{"formula": "Ir(111), with a quarter layer of O in fcc hollows (2×2)", "case": "Br atom (bonded to Ir of the surface) of adsorbed atomic Br, coverage 0.98 per nm²", "xc": "r²SCAN+rVV10", "adsorbate–surface Br–Ir bond length [Å]": 2.43, "Δz above the uppermost heavy atom of the adsorbate-free surface [Å]": 1.2}